Computed values

ZnCd3Se2Te2 (#38) by DFT (LDA) => bulk modulus 52 GPa
GeMo2SiSb2 (P-4m2) by r2SCAN+D3(BJ) => volume 17.6 Å³/atom
InGaZnO4 (R3m), -2% biaxial strain in the (0001) plane by vdW-DF3-opt2 => energy relative to the unstrained cell 9.301 meV/atom, mean in-plane stress, positive in tension -5.978 GPa
GeSiO4 (P21/c) by PET-OMAD-S+D3(BJ) (machine-learned potential) => volume 8.5 Å³/atom
AuKC2 (#123) by DFT (r2SCAN) => volume 23.5 Å³/atom
CuHg2SbS4 (#121) by DFT (r2SCAN) => formation energy -0.18 eV/atom
Ni2Cu2Ti (#139) by DFT (PBEsol) => magnetic moment 0.03 μB/atom
Ti2HfO (#65) by DFT (PBEsol) (remark: without LO-TO splitting) => highest zone-center phonon 554 cm-1
ZnPt2Y (#139) by PET-OMAD-S (machine-learned potential) => shear modulus (Hill average) 37.29 GPa, Young's modulus (Hill average) 102.9 GPa, elastic constant C11 160.9 GPa, elastic constant C12 133.5 GPa, elastic constant C13 124.8 GPa, elastic constant C33 197.7 GPa
Fe2CaSi2 (#139), uniaxial [100] strain of +2% by hybrid DFT (HSE06) (remark: doubtful; without LO-TO splitting) => highest zone-center phonon 368 cm-1
Bi2OS2 (#129), biaxially strained by +3% in the (001) plane by HSE06+D3 (remark: without LO-TO splitting) => highest zone-center phonon 475 cm-1
corundum-type vanadium(III) oxide (#167), biaxially strained by -2.4% in the (10-10) plane by hybrid DFT (HSE06) => magnetic moment 0.80 μB/atom
MgCaCs2Sb2 (#115) by DFT (r2SCAN) => density 3.965 g/cm³, mean distance to the nearest neighbour 3.376 Å, lattice constant a 5.183 Å, lattice constant c 8.942 Å, mean distance from the Sb site to its 4 nearest neighbours 3.071 Å
BiInK2Cl6 (#146) by DFT (LDA) (remark: doubtful: it includes the strain energy of another functional's geometry) => formation energy -1.49 eV/atom
RbAs (#63) by DFT (r2SCAN) (remark: doubtful: the k-mesh, or the interpolation on it, may be too coarse) => mean Fermi velocity 4.519 10⁵ m/s
MoNbTi2N4 (#187) by DFT (PBEsol) => resistivity at 300 K 59.6 μΩ cm
Zn2YSrSi2 (#164) by DFT (r2SCAN) => volume 21.6 Å³/atom
tetragonal silicon disulfide (#122), biaxially strained by +1.6% in the (001) plane by PBE0-1/3 => calculated smallest direct gap 5.759 eV, energy relative to the unstrained cell 0.804 meV/atom, mean in-plane stress, positive in tension 0.442 GPa
Al3Cu2La (#191) by MACE-MPA-0 (machine-learned potential) => shear modulus (Hill average) 49.33 GPa, Young's modulus (Hill average) 124.2 GPa, elastic constant C11 136.4 GPa, elastic constant C12 51.90 GPa, elastic constant C13 59.84 GPa, elastic constant C33 158.4 GPa
ZrAg4Te3S (#8) by hybrid DFT (HSE06) => volume 29.1 Å³/atom
Al5CuLa (#123) by DFT (PBEsol) => formation energy -0.23 eV/atom
Ba3NP (P63/mmc) by DFT (PBEsol) => electron effective mass 0.31 m_e
B2Al2NAsP2 (#5) by DFT (PBEsol) => volume 13.6 Å³/atom
3R-NbSe2 (R3m), -1.5% uniaxial strain along [11-20] by rVV10 => lowest optical phonon at the zone centre (negative if imaginary) 123.3 cm⁻¹
B2 RuAl (Pm-3m), +0.5% biaxial strain in the (110) plane by DFT (r2SCAN) => electron-phonon coupling constant λ 0.386, electrons' mean free path at 300 K 8.692 nm
Al2Ta4CN (#164) by PET-OMat-S (machine-learned potential) => formation energy -0.61 eV/atom
Si (silicon) (#12), biaxially strained by +4.5% in the (001) plane by SCC-DFTB (tight binding) => energy relative to the unstrained cell 42.14 meV/atom, mean in-plane stress, positive in tension 6.761 GPa
γ-CuTi (#129) by WC => density of states within about 0.2 eV of the Fermi level 0.620 states/eV per atom, mean Fermi velocity 3.847 10⁵ m/s
CuWTi (#129) by optPBE-vdW => calculated band gap 0.00 eV
ordered Mg0.25Cd0.75Te (#121) by AM05 => volume 34.7 Å³/atom
CuRb5O2Te (#123) by HISS => calculated smallest direct gap 2.703 eV, shear modulus (Hill average) 9.46 GPa, Young's modulus (Hill average) 24.91 GPa, elastic constant C11 40.84 GPa, elastic constant C12 9.64 GPa, elastic constant C13 15.55 GPa
Ta8Ni3C (P422), on the lattice of Ta8Si3C by DFT (r2SCAN) (remark: without LO-TO splitting) => highest zone-center phonon 342 cm-1